Calculated properties

When one adsorbed Ta atom on an Ti(0001) substrate is calculated with DFT-PBEsol (remark: the program warned about an electronic state), the shortest adatom–Ti bond length at the global-minimum site is 2.36 Å, the vertical distance above the outermost atom of the clean surface, at the minimum-energy site is 1.72 Å and the adatom local spin magnetic moment, magnitude, by Hirshfeld analysis at the energetically most favorable site is 0.57 μB.

We ran r²SCAN+rVV10 on a H adatom on bare TiN(100) (remark: the program warned about an electronic state) and found that its closest Ti separation at the diffusion saddle point (lowest-barrier hop) is 2.08 Å, its height above the topmost atom of the clean surface at the saddle point of the lowest-barrier hop is 1.51 Å, its Bader charge at the saddle point of the lowest-barrier hop is -0.53 e and its abs(ms) of the adatom from Hirshfeld partitioning, saddle point of the lowest-barrier hop is 0.00 μB.